Calculated properties

Formula & Space group & Case & Theory & Result \\
\hline
LiMgNi$_{2}$Ti$_{8}$N$_{12}$ (100) surface & C2/m & - & r²SCAN & E$_{vac}$ − E$_{F}$ 4.2 eV \\
KCuNiF$_{6}$ & P4/nmm & - & r²SCAN+U & ρ 3.90 g/cm^3; formation energy with respect to competing phases 19 meV per atom \\
Cu$_{3}$FeSc$_{2}$Rh$_{2}$O$_{9}$ & P$\bar{6}$m2 & - & r²SCAN+U & atomic volume 12 Å3/atom \\
Mo5O12 & R-3c & - & r²SCAN+U & computed minimum direct band gap 2.42 eV \\
La$_{3}$MnBi$_{5}$ & P6$_{3}$/mcm & - & r²SCAN & ρ 9.22 g/cm^3; formation energy with respect to competing phases 59 meV per atom; E$_{coh}$ 3.76 eV per atom; DOS at E$_{F}$ 0.39 per eV per atom \\
MnN & P6$_{3}$/mmc & - & HSE & computed energy gap 0.0 eV \\
NbCo2CdP3 & Pm & - & r²SCAN+rVV10 & formation energy with respect to competing phases 56 meV per atom; DOS at E$_{F}$ 0.31 per eV per atom \\
LaSc$_{3}$O$_{6}$ & P2$_{1}$/c & - & r²SCAN & E$_{form}$ -3.8 eV per atom \\
CuHgPCl & C2/m & - & r²SCAN+rVV10 & formation energy with respect to competing phases 54 meV per atom \\
RuV$_{2}$O$_{5}$ & P$\bar{1}$ & - & r²SCAN+U & ρ 5.68 g/cm^3; formation energy with respect to competing phases 69 meV per atom; DOS at E$_{F}$ 0.23 per eV per atom \\
Na$_{15}$CaIn$_{4}$O$_{9}$F$_{11}$ & R3m & - & r²SCAN & E$_{form}$ -2.5 eV per atom \\
Cu$_{3}$Zn$_{2}$O$_{5}$ & P$\bar{4}$m2 & - & r²SCAN & net magnetic moment μ 0.0 μB/atom \\
AuSe$_{2}$ & Pa$\bar{3}$ & spin polarization neglected & optB86b-vdW & atomic volume 23 Å3/atom \\
Ag$_{2}$MnSe$_{3}$S & P3m1 & - & r²SCAN+rVV10 & ρ 6.18 g/cm^3; formation energy with respect to competing phases 72 meV per atom; E$_{coh}$ 3.31 eV per atom; DOS at E$_{F}$ 0.24 per eV per atom \\
VMnH$_{4}$ & I4$_{1}$/amd & - & r²SCAN & elastic shear modulus 57 GPa; tensile modulus 145 GPa \\
Na6Li2Co5MnW6O28 & Cm & - & r²SCAN+U & K$_{0}$ 60 GPa \\